RPA@r²SCAN run on intermetallic NbAg4 (I4/m) finished: formation energy from the elements = 0.3 eV/atom